First-principles data

* Sr13Al6Ge8O (C2/m): r2SCAN meta-GGA electrons per atom (filled shells, Al 3p) 2.5, band centre from the Fermi level (filled shells, Al 3p) -2.52 eV, electrons per atom (filled shells, Ge 4s) 1.5, band centre from the Fermi level (filled shells, Ge 4s) -7.88 eV, electrons per atom (filled shells, Ge 4p) 3.9, band centre from the Fermi level (filled shells, Ge 4p) -1.49 eV
* RbAgAc2F8 (Pmmm): r2SCAN meta-GGA electrons per atom (filled shells, Ac 5f) 0.4, band centre from the valence band top (filled shells, Ac 5f) -3.05 eV, electrons per atom (filled shells, F 2p) 5.5, band centre from the valence band top (filled shells, F 2p) -2.96 eV